Calculated properties

[r²SCAN on r²SCAN+rVV10 geometries] clean C54-TiSi₂(001), C atom (bonded to H and 2 C; one of 5 alike) of intact adsorbed aniline, adsorbed at an areal density of 0.64/nm² (remark: the thin slab distorts; the surface is metastable, as it has a lower form; a bond of the surface opens): ground-state q_Bader(C) = -0.02 e, Q_Bader of C (final state, incl. core-hole charge) = -1.29 e, increase in the adsorbate's Bader electron population with the core hole (an overestimate of the charge transfer) = 0.79, CLS_max − CLS_min for C 1s over like atoms (initial state) = 0.11 eV
[r²SCAN on r²SCAN+rVV10 geometries] hydrogen-passivated Si₀.₅Ge₀.₅(100)-2×1 surface (one H on each dimer atom), C atom (in C4F6; bonded to 2 F and C, and to Si of the surface) of reacted hexafluorobutadiene (inserted into a surface Ge-Si bond), adsorbed at an areal density of 0.82/nm² (remark: one random arrangement of the alloy; other products may be lower): ground-state q_Bader(C) = 0.64 e, Q_Bader of C (final state, incl. core-hole charge) = -0.04 e, increase in the adsorbate's Bader electron population with the core hole (an overestimate of the charge transfer) = 0.33
[r²SCAN on r²SCAN+rVV10 geometries] OH-terminated α-cristobalite SiO₂(101) bearing 4.9 single Si–OH groups per square nanometer, C atom (in C2H6Al; bonded to 3 H and Al; one of 2 alike) of the adsorbed product of the step O-SiMe3* + Al2Me6 → O-Al2Me5* + SiMe4 (earlier: SiMe3(NMe2) binds at O-H and loses NMe2 as HNMe2), adsorbed at an areal density of 0.61/nm² (remark: the product may have lower forms): ground-state q_Bader(C) = -0.70 e, Q_Bader of C (final state, incl. core-hole charge) = -1.35 e, increase in the adsorbate's Bader electron population with the core hole (an overestimate of the charge transfer) = 0.07, CLS_max − CLS_min for C 1s over like atoms (initial state) = 0.20 eV
[r²SCAN on r²SCAN+rVV10 geometries] (2×2)-O/Ru(0001) (0.25 ML, hcp hollow), C atom (in C4H12N2Si; bonded to 3 H and N; C-N 1.46 Å; one of 2 alike) of reacted SiH2(NMe2)2 (split into C4H12N2Si (on O and Ru) and 2 × H (on Ru)), adsorbed at an areal density of 0.99/nm² (remark: other products may be lower; the hole is probably overscreened in this small cell): Q_Bader of C (final state, incl. core-hole charge) = -0.77 e, increase in the adsorbate's Bader electron population with the core hole (an overestimate of the charge transfer) = 0.40